{"formula": "C_i at the Al3Sc(111)/w-AlN(000-1) (N-terminated) commensurate interface", "case": "one solute per 1.16 nm² of interface, lattice-matched at 4:13 surface cells with a 13.9° twist, mismatch strain of 3.2% and 3.2% taken up by AlN", "xc": "RPBE", "remark": "not checked against measurements; an idealized interface, with no sites tried inside the AlN", "minimum segregation energy over all sites, referenced to an interstitial site in bulk Al3Sc (negative = attractive) [eV]": -1.08}